Calculated properties

[ωB97X-D3(BJ)] the transition state of the gas-phase silylation Ti(CH3)Cl3 + SiHCl3 → Ti(SiCl3)(CH3)Cl2 + HCl, singlet path: distance between the Ti and Cl atoms of the bond being broken = 2.46 angstrom, Mayer bond order of the breaking Ti–Cl bond = 0.63, distance between the H and Si atoms of the bond being broken = 1.96 angstrom, Mayer bond order of the breaking H–Si bond = 0.16, d(Ti–Si) of the forming bond = 2.67 angstrom, Mayer bond order of the forming Ti-Si bond = 0.70
[ωB97X-D3(BJ)] insertion channel of the gas-phase SiF2 + Ti(CH3)Cl3 reaction leading to Ti(SiClF2)(CH3)Cl2: length of the reacting Ti–Cl bond in the first reactant = 2.17 angstrom, Mayer bond order of the reacting Ti-Cl bond in the first reactant = 1.15, Hirshfeld charge q_Ti in reactant 1 = 0.45 e